Simulation summary

With ωB97M-V/SMD//B3LYP-D4 with 12 explicit outer waters, we obtain for [Fe(C3H11N2)(OH)(H2O)4]³⁺ dissolved in water (octahedral, sextet, ligand bound by 1 amine N, protonated at amine N; ligand, in any protonation state: 1,3-diaminopropane) a total intrinsic atomic orbital charge on the outer waters of 0.66 e.
With ωB97M-V/SMD//B3LYP-D4 with 12 explicit outer waters, we obtain for aqueous [Fe(C2O4)(OH)(H2O)3] (octahedral, sextet, ligand bound by 2 carboxyl O; ligand, in any protonation state: oxalate) a total intrinsic atomic orbital charge on the outer waters of 0.21 e.
Calculations on the dication [Ni(NH2OH)(H2O)5]²⁺ in water (octahedral, triplet, ligand bound by 1 amine N, protonated at O on N; ligand, in any protonation state: hydroxylamine) with ωB97M-V/SMD//B3LYP-D4 with 12 explicit outer waters yield a total intrinsic atomic orbital charge on the outer waters of 0.43 e.
With ωB97M-V/SMD//B3LYP-D4 with 12 explicit outer waters, we obtain for the dication [Au(C6H5N3)(OH)(H2O)2]²⁺ in water (square planar, singlet, ligand bound by 1 ring N, protonated at ring N; ligand, in any protonation state: benzotriazole) a total intrinsic atomic orbital charge on the outer waters of 0.60 e.
Calculations on [TiF3(OH)2]⁻(aq) (trigonal bipyramidal, singlet) with ωB97M-V/SMD//B3LYP-D4 with 12 explicit outer waters yield a total intrinsic atomic orbital charge on the outer waters of -0.13 e.
Calculations on the dication [Mn(C2H3N3)(H2O)5]²⁺ in water (octahedral, sextet, ligand bound by 1 ring N, protonated at ring N; ligand, in any protonation state: 1,2,4-triazole) with ωB97M-V/SMD//B3LYP-D4 with 12 explicit outer waters yield a total intrinsic atomic orbital charge on the outer waters of 0.52 e.
Calculations on aqueous [Mn(H2PO4)(H2O)5]⁺ (octahedral, sextet, ligand bound by 1 phosphoryl O, protonated at phosphoryl O ×2; ligand, in any protonation state: phosphate) with ωB97M-V/SMD//B3LYP-D4 with 12 explicit outer waters yield a total intrinsic atomic orbital charge on the outer waters of 0.41 e.
With ωB97M-V/SMD//B3LYP-D4 with 12 explicit outer waters, we obtain for [Si(C4H3O5)(OH)3]²⁻ in aqueous solution (trigonal bipyramidal, singlet, ligand bound by 1 alcohol O and 1 carboxyl O; ligand, in any protonation state: L-malate) a total intrinsic atomic orbital charge on the outer waters of -0.47 e.
With ωB97M-V/SMD//B3LYP-D4 with 12 explicit outer waters, we obtain for aqueous [RuO(HO2)2(O2)(H2O)] (trigonal bipyramidal, triplet, ligand bound by 3 O, protonated at O ×2; ligand, in any protonation state: peroxide) (remark: a ligand is largely a radical, so the oxidation state is only formal; a structure keeps a stray imaginary mode) a total intrinsic atomic orbital charge on the outer waters of 0.29 e.
Calculations on the uncharged aqueous species [Si(C3H5O3)(OH)3] (tetrahedral, singlet, ligand bound by 1 alcohol O, protonated at carboxyl O; ligand, in any protonation state: L-lactate) with ωB97M-V/SMD//B3LYP-D4 with 12 explicit outer waters yield a total intrinsic atomic orbital charge on the outer waters of 0.10 e.
Calculations on [Ru(C2H2N3)(H2O)5]⁺ dissolved in water (octahedral, singlet, ligand bound by 1 ring N; ligand, in any protonation state: 1,2,4-triazole) with ωB97M-V/SMD//B3LYP-D4 with 12 explicit outer waters yield a total intrinsic atomic orbital charge on the outer waters of 0.23 e.
Calculations on the dication [Hf(C3H2O4)(H2O)6]²⁺ in water (square antiprismatic, singlet, ligand bound by 2 carboxyl O; ligand, in any protonation state: malonate) with ωB97M-V/SMD//B3LYP-D4 with 12 explicit outer waters yield a total intrinsic atomic orbital charge on the outer waters of 0.73 e.
Calculations on [MoO3(C2H2O3)]²⁻ in aqueous solution (trigonal bipyramidal, singlet, ligand bound by 1 alcohol O and 1 carboxyl O; ligand, in any protonation state: glycolate) with ωB97M-V/SMD//B3LYP-D4 with 12 explicit outer waters yield a total intrinsic atomic orbital charge on the outer waters of -0.45 e.
Calculations on [Cu(C2O4)2(H2O)]²⁻ in aqueous solution (square pyramidal, doublet, ligand bound by 4 carboxyl O; ligand, in any protonation state: oxalate) with ωB97M-V/SMD//B3LYP-D4 with 12 explicit outer waters yield a total intrinsic atomic orbital charge on the outer waters of -0.37 e.
With ωB97M-V/SMD//B3LYP-D4 with 12 explicit outer waters, we obtain for aqueous [Zn(C2H3O2)2(H2O)4] (octahedral, singlet, ligand bound by 2 carboxyl O; ligand, in any protonation state: acetate) a total intrinsic atomic orbital charge on the outer waters of -0.07 e.
With ωB97M-V/SMD//B3LYP-D4 with 12 explicit outer waters, we obtain for the dication [Au(NH3)2(OH)(H2O)]²⁺ in water (square planar, singlet) a total intrinsic atomic orbital charge on the outer waters of 0.43 e.
Calculations on [Zn(SO4)(OH)(H2O)4]⁻(aq) (octahedral, singlet, ligand bound by 1 sulfuryl O; ligand, in any protonation state: sulfate) with ωB97M-V/SMD//B3LYP-D4 with 12 explicit outer waters yield a total intrinsic atomic orbital charge on the outer waters of -0.28 e.
Calculations on aqueous [Co(CHN4)(H2O)5]⁺ (octahedral, quartet, ligand bound by 1 ring N; ligand, in any protonation state: tetrazolate) with ωB97M-V/SMD//B3LYP-D4 with 12 explicit outer waters yield a total intrinsic atomic orbital charge on the outer waters of 0.24 e.
Calculations on [Hg(NH3)(OH)(H2O)2]⁺ dissolved in water (seesaw, singlet) with ωB97M-V/SMD//B3LYP-D4 with 12 explicit outer waters yield a total intrinsic atomic orbital charge on the outer waters of 0.12 e.
With ωB97M-V/SMD//B3LYP-D4 with 12 explicit outer waters, we obtain for [Ge(C6H5O7)(OH)2(H2O)]⁻(aq) (octahedral, singlet, ligand bound by 1 alcohol O and 2 carboxyl O, protonated at carboxyl O; ligand, in any protonation state: citrate) a total intrinsic atomic orbital charge on the outer waters of -0.26 e.
Calculations on [Cu(HSO4)(H2O)5]⁺ dissolved in water (octahedral, doublet, ligand bound by 1 sulfuryl O, protonated at sulfuryl O; ligand, in any protonation state: sulfate) with ωB97M-V/SMD//B3LYP-D4 with 12 explicit outer waters yield a total intrinsic atomic orbital charge on the outer waters of 0.49 e.
Calculations on aqueous [VO2(C2H4O2)(H2O)3]⁺ (octahedral, singlet, ligand bound by 1 carboxyl O, protonated at carboxyl O; ligand, in any protonation state: acetate) with ωB97M-V/SMD//B3LYP-D4 with 12 explicit outer waters yield a total intrinsic atomic orbital charge on the outer waters of 0.44 e.
Calculations on [Bi(C2O4)(H2O)6]⁺ dissolved in water (square antiprismatic, singlet, ligand bound by 2 carboxyl O; ligand, in any protonation state: oxalate) with ωB97M-V/SMD//B3LYP-D4 with 12 explicit outer waters yield a total intrinsic atomic orbital charge on the outer waters of 0.39 e.
With ωB97M-V/SMD//B3LYP-D4 with 12 explicit outer waters, we obtain for [Ga(C2H2O2S)(H2O)4]⁺ dissolved in water (octahedral, singlet, ligand bound by 1 carboxyl O and 1 thiol S; ligand, in any protonation state: thioglycolate) a total intrinsic atomic orbital charge on the outer waters of 0.46 e.
Calculations on the uncharged aqueous species [Zn(C4H4O6)(H2O)5] (octahedral, singlet, ligand bound by 1 carboxyl O, protonated at alcohol O ×2; ligand, in any protonation state: L-tartrate) with ωB97M-V/SMD//B3LYP-D4 with 12 explicit outer waters yield a total intrinsic atomic orbital charge on the outer waters of 0.07 e.
With ωB97M-V/SMD//B3LYP-D4 with 12 explicit outer waters, we obtain for the dication [In(C2H4NO2)(H2O)4]²⁺ in water (octahedral, singlet, ligand bound by 1 O on N and 1 carbonyl O, protonated at amide N; ligand, in any protonation state: acetohydroxamate) a total intrinsic atomic orbital charge on the outer waters of 0.65 e.
Calculations on Cu(C10H12N2O8)(H2O)³⁻ (aq) (tetrahedral, singlet, ligand bound by 2 amine N and 1 carboxyl O; ligand, in any protonation state: ethylenediaminetetraacetate) with ωB97M-V/SMD//B3LYP-D4 with 12 explicit outer waters yield a total intrinsic atomic orbital charge on the outer waters of -0.93 e.
With ωB97M-V/SMD//B3LYP-D4 with 12 explicit outer waters, we obtain for [FeCl3(OH)]⁻(aq) (tetrahedral, sextet) a total intrinsic atomic orbital charge on the outer waters of -0.16 e.
With ωB97M-V/SMD//B3LYP-D4 with 12 explicit outer waters, we obtain for the dication [Ti(H3SiO4)(OH)(H2O)4]²⁺ in water (octahedral, singlet, ligand bound by 1 O, protonated at O ×3; ligand, in any protonation state: silicate) a total intrinsic atomic orbital charge on the outer waters of 0.86 e.
Calculations on [Ca(H3SiO4)(H2O)6]⁺ dissolved in water (pentagonal bipyramidal, singlet, ligand bound by 1 O, protonated at O ×3; ligand, in any protonation state: silicate) with ωB97M-V/SMD//B3LYP-D4 with 12 explicit outer waters yield a total intrinsic atomic orbital charge on the outer waters of 0.33 e.
Calculations on the dication [Pb(C2H7NO)(H2O)3]²⁺ in water (square pyramidal, singlet, ligand bound by 1 alcohol OH and 1 amine N, protonated at coordinated alcohol O; ligand, in any protonation state: ethanolamine) with ωB97M-V/SMD//B3LYP-D4 with 12 explicit outer waters (remark: a structure keeps a stray imaginary mode) yield a total intrinsic atomic orbital charge on the outer waters of 0.30 e.
Calculations on VOF5³⁻ (aq) (octahedral, doublet) with ωB97M-V/SMD//B3LYP-D4 with 12 explicit outer waters yield a total intrinsic atomic orbital charge on the outer waters of -0.72 e.